Calculated properties

[LDA] Hf2VS4Se2 in Cm, sheet, 2 layers (remark: doubtful): vacuum work function = 5.92 eV
[optB86b-vdW] MnP-type platinum silicide (100) surface, 11.2 Å thick film: vacuum work function = 5.14 eV [measured: PtSi (Pnma): work function 4.97 eV]